Relaxed structures from a DFT study of As on N's site at the threading mixed (a+c) dislocation in AlN (P63mc)

They can include metastable forms and reference structures, such as a clean host or a free molecule. Learned potentials proposed many of the starting structures, and made any amorphous part.

The defect in the dipole's cell (Al336AsN335, charge -1, net moment 1 μB), relaxed in r2SCAN:
672
Lattice="18.421 -18.8895 1.8583 18.7425 18.8895 -2.6399 0 0 9.9566" pbc="T T T"
N 21.322 8.983 -1.513
N 22.912 11.653 -1.524
Al 27.492 7.228 -1.392
N 16.735 11.744 -1.445
N 19.855 11.695 -1.397
Al 25.945 9.849 -1.253
Al 13.514 9.911 -1.172
N 18.57 14.417 -1.172
N 21.611 14.374 -1.243
N 15.488 14.507 -1.203
Al 24.437 7.205 -1.071
Al 26.069 4.574 -1.041
Al 15.116 7.201 -1.004
Al 22.882 9.87 -0.983
Al 24.476 12.517 -0.997
Al 18.259 7.22 -0.88
Al 21.368 7.204 -0.903
Al 16.661 9.926 -0.93
Al 19.794 9.897 -0.873
Al 15.176 12.671 -0.892
N 20.437 17.105 -0.927
N 17.37 17.178 -0.892
Al 27.878 2.016 -0.782
Al 16.831 4.519 -0.801
Al 19.952 4.524 -0.772
Al 23.03 4.523 -0.844
Al 18.326 12.604 -0.751
Al 21.425 12.57 -0.793
Al 31.385 1.28 -0.665
Al 24.821 1.859 -0.691
Al 34.54 1.066 -0.586
Al 18.668 1.826 -0.586
Al 21.749 1.826 -0.616
Al 20.134 15.29 -0.521
Al 17.069 15.351 -0.512
Al 26.611 -0.779 -0.442
N 31.878 4.692 -0.263
Al 18.949 18.022 -0.221
Al 9.449 0.454 -0.065
Al 33.418 3.727 -0.06
Al 28.443 -3.38 -0.035
N 7.097 4.405 -0.013
Al 6.567 0.778 0.071
Al 3.516 0.87 0.089
Al 13.178 -3.683 0.243
N 8.827 7.075 0.284
Al 5.435 3.534 0.399
N 28.995 4.626 0.357
N 10.39 9.868 0.402
Al 30.357 -6.288 0.539
N 10.376 4.259 0.475
N 27.445 7.241 0.488
Al 8.624 3.428 0.605
N 11.963 7.1 0.638
N 25.904 9.876 0.632
Al 11.769 -6.378 0.723
N 8.735 -4.674 0.652
Al 7.188 6.196 0.694
N 13.529 9.91 0.746
N 7.184 -7.283 0.81
Al 30.571 3.847 0.772
N 26.055 4.554 0.841
N 24.417 7.208 0.816
Al 29.024 6.386 0.912
N 15.13 7.186 0.91
N 22.858 9.887 0.909
N 24.425 12.558 0.891
Al 10.259 -9.028 0.994
Al 10.284 -3.878 1.019
N 32.749 -1.467 1.025
N 13.676 4.408 0.958
N 23.038 4.511 1.048
Al 10.361 6.115 1.031
N 18.269 7.214 1.024
N 21.366 7.203 0.992
N 16.668 9.93 0.981
N 19.786 9.908 1.027
N 15.17 12.675 1.017
N 27.917 1.946 1.104
N 16.851 4.497 1.107
N 19.967 4.511 1.129
Al 27.477 8.997 1.058
N 21.388 12.599 1.104
Al 8.753 -6.421 1.222
N 5.851 -4.582 1.191
Al 32.445 -3.305 1.197
N 31.395 1.43 1.234
N 24.845 1.829 1.207
Al 11.934 8.96 1.171
N 18.301 12.625 1.152
N 29.565 -0.558 1.317
N 34.531 1.092 1.317
N 12.5 1.611 1.328
N 15.598 1.766 1.31
N 18.688 1.807 1.315
N 21.77 1.808 1.284
Al 25.986 6.34 1.319
Al 13.554 11.745 1.334
Al 27.629 3.738 1.399
Al 13.556 6.257 1.41
Al 24.414 8.981 1.387
N 20.06 15.33 1.374
N 16.963 15.378 1.383
N 7.812 -1.974 1.515
N 20.497 -0.901 1.513
N 23.569 -0.893 1.482
N 26.63 -0.828 1.455
Al 12.156 3.441 1.536
Al 22.928 6.307 1.55
Al 15.082 9.017 1.463
N 4.757 -1.837 1.633
N 11.32 -1.335 1.638
N 14.344 -0.993 1.636
N 17.422 -0.913 1.561
Al 24.61 3.635 1.636
Al 16.714 6.318 1.598
Al 19.837 6.317 1.639
Al 18.223 9.021 1.596
Al 21.336 8.992 1.569
Al 16.699 11.738 1.634
Al 22.921 11.65 1.565
N 22.331 -14.389 1.722
N 19.223 -14.325 1.747
N 19.216 -3.609 1.74
N 22.294 -3.613 1.698
N 25.39 -3.592 1.721
Al 34.345 -0.739 1.691
Al 15.317 3.587 1.714
Al 21.541 3.616 1.747
Al 19.839 11.691 1.683
N 18.888 18.062 1.678
Al 7.406 -3.754 1.751
Al 31.331 -0.503 1.769
N 9.42 0.485 1.798
Al 18.444 3.619 1.772
N 33.391 3.804 1.811
Al 21.572 14.358 1.841
Al 15.296 14.483 1.78
N 16.162 -14.256 1.913
N 20.932 -11.685 1.876
N 24.074 -11.745 1.922
N 22.536 -9.025 1.918
N 20.918 -6.316 1.857
N 24.033 -6.327 1.872
N 16.161 -3.631 1.862
N 28.515 -3.467 1.888
Al 23.351 0.922 1.916
Al 26.448 0.997 1.852
Al 29.541 1.326 1.888
Al 18.48 14.404 1.885
Al 18.867 -17.961 1.985
N 17.836 -11.64 1.987
N 19.422 -8.991 1.957
N 25.676 -9.047 2.022
N 17.831 -6.306 1.958
N 27.18 -6.291 2.01
Al 4.43 -3.645 2.013
N 6.575 0.817 1.96
Al 14.123 0.837 2.009
N 3.532 0.899 1.988
Al 17.186 0.903 1.985
Al 20.265 0.912 1.961
N 16.339 -8.977 2.14
N 13.15 -3.759 2.109
Al 25.159 -1.764 2.139
Al 28.259 -1.634 2.13
Al 33.037 2.022 2.058
Al 20.389 17.08 2.147
Al 20.74 -15.293 2.234
N 14.774 -6.341 2.192
Al 18.997 -1.798 2.196
Al 22.072 -1.797 2.154
Al 11.178 0.522 2.181
Al 17.309 17.135 2.186
Al 17.68 -15.233 2.327
N 14.77 -11.601 2.269
Al 15.936 -1.821 2.281
Al 9.492 -1.484 2.345
Al 6.364 -1.018 2.3
N 5.456 3.568 2.306
Al 22.47 -12.62 2.427
Al 17.723 -4.505 2.448
Al 20.78 -4.507 2.356
Al 23.874 -4.502 2.35
Al 27.012 -4.436 2.433
Al 12.897 -1.97 2.402
Al 3.274 -0.922 2.37
Al 19.375 -12.575 2.465
Al 20.974 -9.904 2.508
Al 24.09 -9.94 2.537
N 13.266 -8.974 2.465
Al 19.391 -7.2 2.518
Al 22.484 -7.217 2.469
Al 25.615 -7.211 2.547
N 30.397 -6.228 2.455
N 8.642 3.436 2.497
N 30.429 3.73 2.544
Al 17.896 -9.877 2.627
N 11.717 -6.346 2.601
N 7.21 6.208 2.602
Al 16.319 -12.528 2.664
N 11.726 -11.599 2.691
Al 27.229 -9.973 2.716
Al 16.339 -7.203 2.698
Al 14.713 -4.553 2.658
Al 8.201 1.594 2.66
Al 5.123 1.741 2.675
Al 2.045 1.805 2.689
Al 28.747 -7.174 2.791
N 10.154 -3.663 2.789
Al 31.966 4.622 2.85
N 28.96 6.358 2.793
N 8.815 8.887 2.773
Al 14.839 -9.854 2.897
N 10.207 -9 2.875
N 27.428 8.975 2.942
Al 13.296 -7.212 3.024
Al 30.436 -4.374 3.035
N 10.414 6.113 2.953
Al 13.298 -12.48 3.069
N 8.696 -6.365 3.1
Al 11.709 -4.56 3.118
N 32.181 -3.437 3.076
Al 7.096 4.366 3.051
N 11.965 8.946 3.09
N 25.931 6.311 3.206
N 13.559 11.767 3.233
Al 11.789 -9.86 3.286
N 27.528 3.672 3.265
N 13.586 6.241 3.32
Al 8.791 7.061 3.347
N 24.377 8.965 3.275
N 12.14 3.447 3.429
N 22.888 6.284 3.444
N 15.1 9.019 3.374
Al 10.268 -7.255 3.468
N 24.545 3.598 3.527
Al 29.102 4.61 3.479
N 16.711 6.305 3.504
N 19.813 6.302 3.539
N 18.221 9.023 3.5
N 21.318 8.985 3.465
Al 10.333 9.844 3.482
N 22.908 11.655 3.454
N 16.71 11.769 3.546
N 7.3 -3.666 3.616
N 34.259 -0.748 3.569
N 31.296 -0.534 3.636
N 15.297 3.564 3.62
N 21.494 3.587 3.645
Al 10.413 4.289 3.559
Al 27.491 7.227 3.587
N 19.846 11.703 3.582
N 18.411 3.594 3.675
Al 11.946 7.12 3.7
Al 25.944 9.849 3.725
N 21.597 14.377 3.732
N 15.379 14.567 3.701
Al 8.85 -4.631 3.772
N 23.301 0.886 3.816
N 26.398 0.959 3.752
N 29.501 1.287 3.776
Al 13.5 9.946 3.82
N 18.528 14.431 3.783
N 18.878 -17.933 3.889
Al 7.229 -7.265 3.909
N 4.353 -3.597 3.903
N 14.097 0.801 3.904
N 17.151 0.869 3.883
N 20.221 0.879 3.861
N 33.02 2.049 3.934
Al 26.068 4.575 3.938
Al 24.437 7.206 3.908
N 25.113 -1.798 4.042
N 28.205 -1.676 4.028
Al 32.641 -1.65 4.046
Al 13.652 4.456 4.02
Al 15.11 7.21 3.977
Al 22.881 9.871 3.995
Al 24.474 12.518 3.981
N 20.422 17.109 4.047
N 20.755 -15.266 4.136
N 18.953 -1.832 4.094
N 22.026 -1.829 4.055
N 11.158 0.551 4.056
Al 23.03 4.523 4.134
Al 18.256 7.225 4.098
Al 21.367 7.205 4.075
Al 16.652 9.941 4.05
Al 19.791 9.901 4.104
Al 15.144 12.72 4.092
N 17.341 17.187 4.091
N 17.68 -15.205 4.22
N 15.893 -1.862 4.176
N 9.434 -1.378 4.244
N 6.304 -0.962 4.201
Al 27.877 2.018 4.194
Al 16.829 4.522 4.178
Al 19.951 4.526 4.207
Al 18.318 12.617 4.226
Al 21.422 12.572 4.186
N 22.478 -12.601 4.329
Al 5.854 -4.602 4.29
N 17.675 -4.535 4.34
N 20.738 -4.532 4.253
N 23.827 -4.531 4.254
N 26.917 -4.491 4.329
N 12.877 -2.026 4.279
N 3.214 -0.874 4.269
Al 31.381 1.249 4.3
Al 24.823 1.855 4.286
N 19.371 -12.556 4.36
N 20.963 -9.899 4.407
N 24.091 -9.941 4.443
N 19.359 -7.211 4.413
N 22.461 -7.23 4.372
Al 29.567 -0.523 4.437
Al 34.49 0.993 4.376
Al 12.501 1.681 4.399
Al 15.583 1.799 4.385
Al 18.667 1.827 4.392
Al 21.749 1.826 4.362
N 16.302 -12.504 4.549
N 17.871 -9.871 4.518
N 25.597 -7.237 4.458
N 14.649 -4.59 4.541
Al 26.609 -0.794 4.534
Al 20.119 15.293 4.45
Al 17.046 15.362 4.485
Al 17.395 -17.013 4.618
N 16.292 -7.216 4.586
Al 7.753 -2.047 4.614
Al 17.406 -0.888 4.639
Al 20.477 -0.883 4.592
Al 23.549 -0.873 4.561
N 8.15 1.66 4.551
N 1.999 1.848 4.588
N 5.082 1.789 4.573
N 28.712 -7.264 4.68
Al 4.716 -1.867 4.711
Al 11.29 -1.213 4.734
Al 14.331 -0.949 4.712
N 31.88 4.674 4.714
Al 19.254 -14.365 4.832
Al 22.347 -14.42 4.797
N 14.799 -9.858 4.782
N 29.964 -4.52 4.828
Al 19.202 -3.592 4.82
Al 22.268 -3.597 4.776
Al 25.344 -3.57 4.799
Al 28.401 -3.471 4.849
Al 18.94 18.026 4.762
N 13.255 -12.488 4.946
N 13.238 -7.24 4.907
Al 20.909 -6.305 4.935
Al 24.009 -6.314 4.944
Al 16.16 -3.605 4.949
Al 9.446 0.454 4.915
Al 33.419 3.701 4.913
Al 16.217 -14.301 5.006
Al 24.066 -11.758 4.992
Al 20.943 -11.7 4.955
Al 19.432 -8.99 5.04
Al 22.528 -9.023 4.993
Al 17.836 -6.294 5.043
N 11.623 -4.64 4.984
Al 6.563 0.778 5.049
N 7.095 4.405 4.966
Al 17.87 -11.657 5.074
Al 25.651 -9.047 5.088
Al 27.129 -6.273 5.077
Al 3.507 0.869 5.068
N 11.741 -9.881 5.167
Al 16.367 -8.977 5.23
Al 13.177 -3.683 5.221
N 10.209 -7.286 5.347
Al 14.795 -6.322 5.287
Al 30.258 -6.332 5.32
N 29.011 4.611 5.34
N 8.824 7.076 5.264
Al 14.826 -11.625 5.365
Al 5.432 3.533 5.377
N 10.372 9.87 5.395
N 10.377 4.261 5.454
N 27.45 7.235 5.466
Al 13.31 -8.989 5.56
N 8.732 -4.673 5.631
Al 8.623 3.429 5.583
N 11.964 7.11 5.616
N 25.907 9.872 5.61
Al 11.769 -6.379 5.702
Al 7.187 6.196 5.673
N 13.515 9.973 5.734
Al 11.787 -11.629 5.791
N 7.182 -7.283 5.789
Al 30.583 3.805 5.757
N 26.056 4.554 5.818
N 24.419 7.206 5.794
N 32.689 -1.455 5.923
N 13.675 4.413 5.936
Al 29.03 6.375 5.888
N 15.123 7.202 5.888
N 22.86 9.884 5.887
N 24.43 12.555 5.868
Al 10.259 -9.028 5.973
Al 10.283 -3.879 5.996
N 23.038 4.511 6.026
Al 10.362 6.12 6.008
N 18.267 7.217 6.002
N 21.366 7.201 5.97
Al 27.48 8.992 6.036
N 16.667 9.94 5.956
N 19.789 9.902 6.003
N 15.173 12.74 6.009
N 27.917 1.945 6.081
N 16.848 4.502 6.085
N 19.966 4.512 6.106
Al 11.936 8.978 6.145
N 18.321 12.622 6.13
N 21.398 12.594 6.083
Al 8.752 -6.422 6.2
N 5.846 -4.581 6.169
N 31.377 1.459 6.195
N 24.841 1.833 6.183
N 29.559 -0.549 6.317
N 34.507 1.087 6.274
N 12.499 1.613 6.306
N 15.598 1.767 6.288
N 18.686 1.808 6.293
N 21.768 1.81 6.262
Al 25.988 6.339 6.298
Al 13.484 11.87 6.315
N 20.126 15.331 6.346
N 26.607 -0.813 6.423
Al 27.631 3.737 6.375
Al 13.556 6.264 6.388
Al 15.071 9.044 6.434
Al 24.416 8.979 6.365
N 17.16 15.382 6.377
N 17.342 -16.984 6.511
Al 32.552 -3.225 6.5
N 7.809 -1.973 6.492
N 17.421 -0.912 6.539
N 20.494 -0.9 6.491
N 23.561 -0.89 6.459
Al 12.157 3.443 6.514
Al 22.929 6.307 6.528
Al 21.338 8.988 6.547
Al 22.928 11.645 6.543
N 4.751 -1.835 6.61
N 11.32 -1.334 6.616
N 14.343 -0.992 6.614
Al 24.61 3.638 6.614
Al 16.71 6.325 6.575
Al 19.835 6.318 6.616
Al 18.221 9.023 6.573
Al 16.699 11.746 6.6
N 22.327 -14.391 6.7
N 19.214 -14.335 6.726
Al 7.404 -3.754 6.728
N 19.213 -3.609 6.718
N 22.286 -3.612 6.677
N 25.368 -3.584 6.705
N 28.396 -3.426 6.737
Al 34.308 -0.747 6.68
Al 15.316 3.589 6.692
Al 18.442 3.621 6.749
Al 21.54 3.617 6.725
Al 19.849 11.68 6.659
N 18.936 18.077 6.656
N 20.915 -6.317 6.836
N 16.16 -3.631 6.841
Al 31.326 -0.505 6.764
N 9.419 0.485 6.776
Al 26.44 1.006 6.829
N 33.39 3.803 6.786
Al 21.612 14.352 6.819
N 16.157 -14.267 6.889
N 20.929 -11.689 6.854
N 24.072 -11.746 6.901
N 19.421 -8.993 6.936
N 22.533 -9.026 6.897
N 17.83 -6.307 6.937
N 24.027 -6.326 6.851
Al 30.077 -4.309 6.949
N 6.572 0.818 6.938
Al 20.264 0.913 6.939
Al 23.348 0.925 6.893
Al 29.539 1.339 6.88
Al 18.59 14.388 6.881
Al 15.523 14.534 6.854
Al 18.849 -17.971 6.965
N 17.834 -11.644 6.965
N 25.673 -9.045 7
N 27.161 -6.273 6.992
Al 4.425 -3.645 6.989
Al 14.123 0.838 6.987
N 3.527 0.9 6.965
Al 17.186 0.904 6.963
Al 33.033 2.023 7.043
N 16.339 -8.979 7.119
N 13.151 -3.758 7.087
Al 22.067 -1.795 7.133
Al 25.146 -1.755 7.12
Al 28.22 -1.61 7.084
Al 20.42 17.08 7.125
Al 20.735 -15.296 7.213
N 14.769 -11.608 7.248
N 14.774 -6.342 7.17
N 30.296 -6.233 7.213
Al 18.995 -1.798 7.174
Al 11.178 0.523 7.159
Al 17.362 17.155 7.153
Al 17.668 -15.253 7.301
Al 20.776 -4.507 7.335
Al 23.862 -4.502 7.33
Al 15.935 -1.821 7.259
Al 9.492 -1.483 7.322
Al 6.362 -1.018 7.277
Al 3.269 -0.921 7.347
N 5.456 3.569 7.284
Al 19.372 -12.581 7.443
Al 22.469 -12.622 7.406
N 13.267 -8.977 7.443
Al 22.481 -7.218 7.448
Al 17.722 -4.505 7.426
Al 26.973 -4.422 7.418
Al 12.896 -1.97 7.38
Al 20.973 -9.906 7.486
Al 24.089 -9.939 7.515
Al 19.39 -7.202 7.496
Al 25.611 -7.21 7.526
N 8.641 3.437 7.475
N 30.429 3.729 7.535
Al 16.318 -12.537 7.642
Al 17.895 -9.88 7.606
N 11.719 -6.347 7.58
Al 14.713 -4.553 7.637
Al 8.2 1.595 7.638
N 7.213 6.213 7.581
N 11.729 -11.605 7.669
Al 27.223 -9.972 7.702
Al 16.338 -7.204 7.676
Al 5.121 1.741 7.653
Al 2.042 1.806 7.668
Al 28.758 -7.154 7.755
N 10.158 -3.663 7.765
Al 31.966 4.624 7.828
N 28.96 6.359 7.769
Al 14.839 -9.858 7.875
N 10.21 -9.003 7.853
N 10.415 6.113 7.93
N 27.429 8.974 7.92
Al 13.298 -12.494 8.045
Al 13.297 -7.215 8.002
Al 7.097 4.369 8.029
N 8.7 -6.367 8.078
Al 11.712 -4.561 8.095
N 11.973 8.938 8.062
N 32.896 -3.034 8.212
N 27.527 3.67 8.241
N 25.932 6.31 8.184
Al 11.791 -9.865 8.264
N 13.587 6.238 8.299
Al 8.796 7.069 8.326
N 15.114 9.004 8.344
N 24.378 8.964 8.253
N 13.58 11.731 8.251
Al 10.27 -7.258 8.446
N 12.14 3.447 8.407
N 22.889 6.284 8.422
Al 10.359 9.866 8.449
N 24.544 3.599 8.506
Al 10.412 4.289 8.535
Al 29.097 4.614 8.453
N 16.715 6.3 8.48
N 19.816 6.299 8.517
N 18.229 9.015 8.477
N 7.31 -3.668 8.592
N 34.381 -0.611 8.565
N 31.36 -0.487 8.632
N 15.297 3.563 8.598
N 21.495 3.586 8.624
Al 8.857 -4.633 8.748
N 26.393 0.969 8.73
N 18.412 3.592 8.653
Al 11.945 7.116 8.676
N 20.221 0.879 8.84
N 23.3 0.888 8.795
N 29.508 1.289 8.763
N 18.869 -17.931 8.865
Al 7.234 -7.269 8.886
N 4.379 -3.598 8.878
N 14.097 0.801 8.882
N 17.151 0.868 8.862
N 33.033 2.081 8.929
N 22.029 -1.829 9.034
N 25.115 -1.791 9.023
N 28.183 -1.642 8.979
N 11.159 0.551 9.033
Al 13.652 4.454 8.998
N 20.753 -15.265 9.114
N 18.954 -1.832 9.072
Al 32.807 -1.478 9.086
N 17.675 -15.207 9.192
N 20.745 -4.532 9.233
N 23.846 -4.528 9.234
N 15.894 -1.862 9.154
N 9.438 -1.379 9.222
N 6.314 -0.962 9.179
N 3.235 -0.872 9.245
N 19.371 -12.556 9.338
N 22.48 -12.598 9.307
Al 5.87 -4.606 9.267
N 17.678 -4.535 9.319
N 26.987 -4.453 9.33
N 12.878 -2.026 9.257
N 20.965 -9.898 9.385
N 24.097 -9.935 9.422
N 19.363 -7.211 9.391
N 22.471 -7.227 9.351
N 25.626 -7.223 9.439
Al 29.596 -0.543 9.393
Al 12.502 1.681 9.377
Al 15.583 1.798 9.363
N 16.302 -12.505 9.527
N 17.872 -9.87 9.497
N 14.65 -4.589 9.52
Al 23.551 -0.872 9.541
N 8.154 1.66 9.529
Al 17.382 -17.016 9.589
N 27.247 -9.987 9.615
N 16.294 -7.216 9.564
As 30.651 -4.108 9.557
Al 7.76 -2.048 9.592
Al 17.407 -0.889 9.618
Al 20.479 -0.883 9.57
N 5.089 1.79 9.551
N 2.014 1.854 9.566
N 28.802 -7.201 9.689
Al 4.731 -1.868 9.688
Al 11.292 -1.213 9.712
Al 14.332 -0.949 9.69
Al 19.25 -14.366 9.808
Al 22.347 -14.418 9.775
N 14.8 -9.858 9.76
Al 19.206 -3.592 9.799
Al 22.278 -3.597 9.754
Al 25.366 -3.562 9.779
N 13.255 -12.488 9.922
Al 20.944 -11.699 9.933
N 13.238 -7.24 9.885
Al 20.914 -6.305 9.914
Al 24.023 -6.311 9.924
Al 16.161 -3.605 9.927
Al 16.216 -14.302 9.983
Al 24.068 -11.754 9.971
Al 19.434 -8.99 10.018
Al 22.532 -9.021 9.972
Al 17.838 -6.294 10.021
N 11.624 -4.639 9.962
Al 17.87 -11.657 10.052
N 11.742 -9.881 10.145
Al 25.659 -9.038 10.069
Al 27.172 -6.257 10.06
Al 16.367 -8.977 10.208
Al 14.826 -11.625 10.341
N 10.21 -7.286 10.325
Al 14.796 -6.322 10.265
Al 13.311 -8.989 10.538
Al 11.788 -11.629 10.768
N 17.377 -16.945 11.488
